Computed values

Task: estimate the r2SCAN meta-GGA result for Ti on Hf's site next to interstitial N in monoclinic HfO2 (P21/c) (charge +3) (remark: such values missed their lab check).
Answer: initial-state shift in O 1s core-electron binding energy (ΔCEBE) from its perfect-crystal value, for a single atom 1.8 Å from the defect center 1.19 eV, initial-state shift in O 1s core-electron binding energy (ΔCEBE) from its perfect-crystal value, for a single atom 2.0 Å from the defect center 0.81 eV, O 1s BE shift vs. the defect-free crystal in the initial-state approximation (single atom 2.1 Å from the defect centre, 3rd highest in value of 3 environments at this distance) 0.85 eV, initial-state O 1s core-level shift (ΔBE) from pristine bulk for one atom in the shell 2.1 Å from the defect center, ranked 2nd of the shell's 3 site classes by decreasing value 2.40 eV, initial-state O 1s core-level binding-energy shift relative to the perfect crystal (single atom 2.1 Å from the defect center, highest value among 3 inequivalent sites at that distance) 2.85 eV and initial-state shift in O 1s core-electron binding energy (ΔCEBE) from its perfect-crystal value, for a single atom 2.3 Å from the defect center 2.56 eV

Task: estimate the r2SCAN meta-GGA result for Ta(Zr)-Sc(Zr) in monoclinic ZrO2 (in the q = 0 charge state) (remark: such values missed their lab check).
Answer: initial-state shift in O 1s core-electron binding energy (ΔCEBE) from its perfect-crystal value, for a single atom 1.2 Å from the defect center 0.05 eV, initial-state shift in O 1s core-electron binding energy (ΔCEBE) from its perfect-crystal value, for a single atom 1.4 Å from the defect center 0.09 eV, initial-state shift in O 1s core-electron binding energy (ΔCEBE) from its perfect-crystal value, for a single atom 2.5 Å from the defect center 0.52 eV, initial-state shift in O 1s core-electron binding energy (ΔCEBE) from its perfect-crystal value, for a single atom 2.7 Å from the defect center -0.22 eV, initial-state shift in O 1s core-electron binding energy (ΔCEBE) from its perfect-crystal value, for a single atom 2.8 Å from the defect center 0.06 eV and initial-state shift in O 1s core-electron binding energy (ΔCEBE) from its perfect-crystal value, for a single atom 2.9 Å from the defect center -0.25 eV

Task: estimate the r2SCAN meta-GGA result for H(i)-Zr(La) in hexagonal La2O3 (P-3m1) (q = +2, 4-fold coordinated O site, host O–La bond lengths 2.37–2.45 Å) (remark: such values missed their lab check).
Answer: initial-state shift in O 1s core-electron binding energy (ΔCEBE) from its perfect-crystal value, for a single atom 3.5 Å from the defect center 0.29 eV and initial-state shift in O 1s core-electron binding energy (ΔCEBE) from its perfect-crystal value, for a single atom 3.8 Å from the defect center 0.29 eV

Q: What does r2SCAN meta-GGA give for Si(Hf)-N(O) in tetragonal HfSiO4 (I41/amd) (in the q = +1 charge state) (remark: such values missed their lab check)?
A: The initial-state shift in O 1s core-electron binding energy (ΔCEBE) from its perfect-crystal value, for a single atom 2.9 Å from the defect center is 0.20 eV, the initial-state shift in O 1s core-electron binding energy (ΔCEBE) from its perfect-crystal value, for a single atom 3.1 Å from the defect center is 0.96 eV and the O 1s core-electron binding energy shift ΔCEBE referenced to defect-free bulk (initial-state model, mean of 2 atoms at a distance of 3.3 Å from the defect centre) is 0.08 eV.

Q: What does r2SCAN meta-GGA give for Zr(Al)-Si(Al) in sapphire (Al2O3) (in the q = 0 charge state) (remark: such values missed their lab check)?
A: The O 1s core-electron binding energy shift ΔCEBE referenced to defect-free bulk (initial-state model, mean of 3 atoms at a distance of 1.9 Å from the defect centre) is -0.78 eV, the O 1s core-electron binding energy shift ΔCEBE referenced to defect-free bulk (initial-state model, mean of 3 atoms at a distance of 2.5 Å from the defect centre) is 0.90 eV and the O 1s core-electron binding energy shift ΔCEBE referenced to defect-free bulk (initial-state model, mean of 3 atoms at a distance of 3.1 Å from the defect centre) is -0.37 eV.

Task: estimate the r2SCAN meta-GGA result for V(O)-Zr(Sc) in cubic Sc2O3 (q = -1, 6-fold coordinated Sc site, host Sc–O bond lengths 2.08–2.16 Å) (remark: such values missed their lab check).
Answer: average initial-state O 1s core-level shift (CLS, binding-energy scale) from pristine bulk for 2 atoms in the shell 3.5 Å from the defect center, lower in value of the shell's 2 environments -0.21 eV, initial-state O 1s core-level binding energy shift relative to the pristine crystal for an atom 3.5 Å from the defect center (higher value of 2 inequivalent site types at that distance) -0.13 eV, O 1s core-electron binding energy shift ΔCEBE referenced to defect-free bulk (initial-state model, mean of 2 atoms at a distance of 3.6 Å from the defect centre) -0.21 eV, initial-state shift in O 1s core-electron binding energy (ΔCEBE) from its perfect-crystal value, for a single atom 3.7 Å from the defect center -0.33 eV, initial-state shift in O 1s core-electron binding energy (ΔCEBE) from its perfect-crystal value, for a single atom 4.8 Å from the defect center -0.34 eV and initial-state shift in O 1s core-electron binding energy (ΔCEBE) from its perfect-crystal value, for a single atom 5.6 Å from the defect center -0.34 eV

Task: estimate the r2SCAN meta-GGA result for Sc(Hf)-F(O) in HfZrO4 (Pc) (polar orthorhombic, layer-by-layer Hf/Zr ordering on (001), defect charge 0, O site (nearest neighbors: 2 Hf at 2.04–2.13 Å, 1 Zr at 2.17 Å)) (remark: such values missed their lab check).
Answer: O 1s core-electron binding energy shift ΔCEBE referenced to defect-free bulk (initial-state model, mean of 2 atoms at a distance of 3.1 Å from the defect centre) 0.03 eV, initial-state shift in O 1s core-electron binding energy (ΔCEBE) from its perfect-crystal value, for a single atom 3.2 Å from the defect center -0.05 eV, initial-state shift in O 1s core-electron binding energy (ΔCEBE) from its perfect-crystal value, for a single atom 3.4 Å from the defect center 0.07 eV, initial-state O 1s BE shift vs. pristine bulk (one atom at 3.5 Å from the defect center, lower-valued of 2 distinct environments there) 0.02 eV, initial-state O 1s core-level binding energy shift relative to the pristine crystal for an atom 3.5 Å from the defect center (higher value of 2 inequivalent site types at that distance) 0.11 eV and O 1s core-electron binding energy shift ΔCEBE referenced to defect-free bulk (initial-state model, mean of 2 atoms at a distance of 4.9 Å from the defect centre) 0.16 eV

Task: estimate the r2SCAN meta-GGA result for Si(Ga)-In(Ga) in beta-Ga2O3 (C2/m) (charge state +1, at two Ga sites coordinated by 6 O at 1.94–2.07 Å and 4 O at 1.84–1.87 Å, respectively) (remark: such values missed their lab check).
Answer: initial-state shift in O 1s core-electron binding energy (ΔCEBE) from its perfect-crystal value, for a single atom 0.9 Å from the defect center 0.86 eV, initial-state shift in O 1s core-electron binding energy (ΔCEBE) from its perfect-crystal value, for a single atom 2.2 Å from the defect center 0.85 eV, initial-state shift in O 1s core-electron binding energy (ΔCEBE) from its perfect-crystal value, for a single atom 2.3 Å from the defect center 0.26 eV, initial-state shift in O 1s core-electron binding energy (ΔCEBE) from its perfect-crystal value, for a single atom 2.4 Å from the defect center 0.35 eV, initial-state shift in O 1s core-electron binding energy (ΔCEBE) from its perfect-crystal value, for a single atom 2.8 Å from the defect center 0.74 eV and O 1s core-electron binding energy shift ΔCEBE referenced to defect-free bulk (initial-state model, mean of 2 atoms at a distance of 2.9 Å from the defect centre) 0.45 eV

Q: What does r2SCAN meta-GGA give for Sc(Mg)-B(Mg) in cubic MgO (Fm-3m) (in the q = 0 charge state) (remark: such values missed their lab check)?
A: The initial-state shift in O 1s core-electron binding energy (ΔCEBE) from its perfect-crystal value, for a single atom 1.8 Å from the defect center is -0.62 eV, the initial-state shift in O 1s core-electron binding energy (ΔCEBE) from its perfect-crystal value, for a single atom 2.0 Å from the defect center is -0.73 eV, the initial-state shift in O 1s core-electron binding energy (ΔCEBE) from its perfect-crystal value, for a single atom 2.3 Å from the defect center is 1.26 eV, the initial-state shift in O 1s core-electron binding energy (ΔCEBE) from its perfect-crystal value, for a single atom 2.4 Å from the defect center is 0.53 eV, the initial-state shift in O 1s core-electron binding energy (ΔCEBE) from its perfect-crystal value, for a single atom 2.6 Å from the defect center is 1.12 eV and the initial-state shift in O 1s core-electron binding energy (ΔCEBE) from its perfect-crystal value, for a single atom 2.9 Å from the defect center is -0.86 eV.

Task: estimate the r2SCAN meta-GGA result for K(i)-Ga(Si) in low quartz (SiO2) (in the q = 0 charge state) (remark: such values missed their lab check).
Answer: initial-state shift in O 1s core-electron binding energy (ΔCEBE) from its perfect-crystal value, for a single atom 1.5 Å from the defect center -0.87 eV, initial-state shift in O 1s core-electron binding energy (ΔCEBE) from its perfect-crystal value, for a single atom 1.6 Å from the defect center -0.77 eV, initial-state shift in O 1s core-electron binding energy (ΔCEBE) from its perfect-crystal value, for a single atom 2.5 Å from the defect center -0.93 eV, initial-state shift in Si 2p core-electron binding energy (ΔCEBE) from its perfect-crystal value, for a single atom 2.8 Å from the defect center -0.29 eV, initial-state shift in Si 2p core-electron binding energy (ΔCEBE) from its perfect-crystal value, for a single atom 2.9 Å from the defect center -0.44 eV and initial-state shift in O 1s core-electron binding energy (ΔCEBE) from its perfect-crystal value, for a single atom 3.0 Å from the defect center 0.11 eV

Task: estimate the r2SCAN meta-GGA result for V(Zr)-V(O) in zircon-type ZrSiO4 (in the q = 0 charge state) (remark: such values missed their lab check).
Answer: initial-state shift in O 1s core-electron binding energy (ΔCEBE) from its perfect-crystal value, for a single atom 3.0 Å from the defect center 2.42 eV, initial-state O 1s BE shift vs. pristine bulk (one atom at 3.3 Å from the defect center, lower-valued of 2 distinct environments there) -1.20 eV, initial-state O 1s core-level binding energy shift relative to the pristine crystal, averaged over 2 atoms at 3.3 Å from the defect center (higher value of 2 inequivalent site types at that distance) 0.05 eV, initial-state shift in Si 2p core-electron binding energy (ΔCEBE) from its perfect-crystal value, for a single atom 3.3 Å from the defect center 0.27 eV, O 1s core-electron binding energy shift ΔCEBE referenced to defect-free bulk (initial-state model, mean of 2 atoms at a distance of 3.4 Å from the defect centre) -0.06 eV and initial-state shift in Si 2p core-electron binding energy (ΔCEBE) from its perfect-crystal value, for a single atom 3.5 Å from the defect center 0.51 eV

Task: estimate the r2SCAN meta-GGA result for Si(Al)-Hf(Al) in rhombohedral perovskite LaAlO3 (in the q = +2 charge state) (remark: such values missed their lab check).
Answer: initial-state shift in O 1s core-electron binding energy (ΔCEBE) from its perfect-crystal value, for a single atom 0.2 Å from the defect center 1.03 eV, O 1s core-electron binding energy shift ΔCEBE referenced to defect-free bulk (initial-state model, mean of 2 atoms at a distance of 2.5 Å from the defect centre) 0.59 eV, average initial-state O 1s core-level shift (CLS, binding-energy scale) from pristine bulk for 2 atoms in the shell 2.7 Å from the defect center, lower in value of the shell's 2 environments 0.56 eV, initial-state O 1s core-level binding energy shift relative to the pristine crystal, averaged over 2 atoms at 2.7 Å from the defect center (higher value of 2 inequivalent site types at that distance) 0.62 eV, O 1s core-electron binding energy shift ΔCEBE referenced to defect-free bulk (initial-state model, mean of 2 atoms at a distance of 2.9 Å from the defect centre) 0.64 eV and initial-state shift in O 1s core-electron binding energy (ΔCEBE) from its perfect-crystal value, for a single atom 3.7 Å from the defect center 0.64 eV

Task: estimate the r2SCAN meta-GGA result for C on O's site next to W on In's site in bixbyite In2O3 (Ia-3) (charge +3, on the In site with 6 O at 2.13 to 2.23 Å) (remark: such values missed their lab check).
Answer: initial-state shift in O 1s core-electron binding energy (ΔCEBE) from its perfect-crystal value, for a single atom 3.8 Å from the defect center 0.81 eV and initial-state shift in O 1s core-electron binding energy (ΔCEBE) from its perfect-crystal value, for a single atom 3.9 Å from the defect center 0.75 eV